{"compound": "tetragonal BrIK₄O", "space_group": "I4mm", "method": "DFT (PBEsol)", "remark": "without LO-TO splitting", "highest optical phonon frequency at Γ [cm^-1]": 282}
{"compound": "tetragonal AlBCu₂S₄", "space_group": "I4̄", "system": "-0.8% biaxial strain in the (001) plane", "method": "DFT (PBEsol)", "remark": "without LO-TO splitting", "highest optical phonon frequency at Γ [cm^-1]": 625}
{"compound": "tetragonal Br₂Cl₄K₂Mn", "space_group": "I4/mmm", "system": "+2.4% biaxial strain in the (001) plane", "method": "DFT-LDA", "remark": "without LO-TO splitting", "highest optical phonon frequency at Γ [cm^-1]": 364}
{"compound": "hexagonal NbNiRh", "space_group": "P6₃/mmc", "method": "DFT (PBEsol)", "remark": "without LO-TO splitting", "highest optical phonon frequency at Γ [cm^-1]": 260}